Computed values

At the PBEsol level, MgAlCH (space group P4/mmm) (+1.5% strain along [110], no Poisson relaxation) shows a lowest zone-centre optic mode frequency (negative when imaginary) of 181.0 cm-1.
At the PET-OMAD-S (machine-learned potential) level, tin carbide (space group P6₃mc) shows a cell volume per atom of 15.9 Å³ per atom.
According to r²SCAN, Pb₂GeSi (space group C2/m) has a DOS near EF (about ±0.2 eV) of 0.351 states/eV per atom.
At the LDA level, Mg₃Zn₃SSe₅ (space group Cm) (ε_biax = +0.75% in the (001) plane) shows an electron effective mass m* of 0.13 mₑ.
According to PBE, Ag2Ni3Sn2 (space group C2/m) (-1.5% uniaxial strain along [010]) has a cell volume per atom of 17.6 Å³ per atom.
According to HSE06@PBE, the strontium zirconium tin oxide Sr₃Zr₂SnO₉ (space group P4/mmm) (P = 4 GPa) has a calculated lowest direct bandgap of 5.231 eV.
At the rSCAN level, MnRhNiSn (space group F-43m) shows a calculated bandgap of 0.00 eV.
According to PET-OMAD-S (machine-learned potential), the zirconium aluminum carbide Zr₅Al₂C₃ (space group R3̄m) (under uniaxial strain of -0.8% in the [0001] direction) has an elastic strain energy of 0.485 meV per atom and a stress along the uniaxial loading direction (positive for tension) of -1.234 GPa.
According to PBE, Ru₂GeSi (space group P2₁) (under uniaxial strain of +0.75% in the [010] direction) has a lowest zone-centre optic mode frequency (negative when imaginary) of 130.2 cm-1.
At the LDA level, AgCu₅Sn₂ intermetallic (space group Pm) shows a shortest bond length from Sn to its first coordination sphere of 2.663 Å and a d_max from Sn to its first coordination shell of 2.934 Å.
According to PBE, Cu₃Ga₃Sn₂ intermetallic (space group P4mm) has a cell volume per atom of 18.1 Å³ per atom.
At the PBEsol level, the copper indium gallium oxide Cu₂InGaO₄ (space group P3̄m1) (+2% strain along [0001], no Poisson relaxation) shows a calculated bandgap of 0.31 eV.
At the PET-OMAD-S+D3(BJ) (machine-learned potential) level, Zn3SeTe2 (space group P3m1) shows a bulk modulus of 58 GPa.
According to LDA, SnGeS₂ (space group P4/mmm) has a cell volume per atom of 20.9 Å³ per atom.
According to SevenNet-0 (machine-learned potential), CoAuSn₈ intermetallic (space group C222) has a cell volume per atom of 24.6 Å³ per atom.
According to PBE, the iridium nickel silicide IrNiSi₂ (space group Pmm2) has a cell volume per atom of 12.8 Å³ per atom.
At the PET-MAD-S 1.6 (machine-learned potential) level, the sodium strontium tin sulfide Na₂SrSnS₄ (space group I4̄2m) shows a lowest zone-centre optic mode frequency (negative when imaginary) of 32.03 cm-1.
At the PBE level, antiperovskite Fe₂Ni₂N (space group P4/mmm) (ε_biax = +2.4% in the (001) plane) shows a cell volume per atom of 11.1 Å³ per atom.
According to SevenNet-l3i5 (machine-learned potential), HAlO₂ (space group Pa3̄) (under uniaxial strain of +2.4% in the [001] direction) has an elastic strain energy of 4.110 meV per atom and a stress along the uniaxial loading direction (positive for tension) of 7.733 GPa.
At the PBEsol level, the tin indium aluminum oxide Sn₂InAl₃O₈ (space group Cm) shows a hole effective mass (harmonic mean over directions) of 1.035 mₑ.
At the SevenNet-0 (machine-learned potential) level, the indium gallium antimonide In₂GaSb₃ (space group Cc) shows a bulk modulus of 37 GPa.
At the CHGNet 0.3.0 (machine-learned potential) level, HfTiSi2 (space group P21/m) shows a cell volume per atom of 16.1 Å³ per atom.
According to r²SCAN, the yttrium lanthanum aluminum oxide YLaAl₂O₆ (space group P2₁/c) (in the unit cell of YLuAl₂O₆) has a hole effective mass (harmonic mean over directions) of 1.519 mₑ.
According to HSE06@PBE, wurtzite zinc sulfide (starting prototype: wurtzite) has a calculated bandgap of 3.49 eV. Experiment gives it a band gap of 3.91 eV (2H, 2 K, gap at Gamma).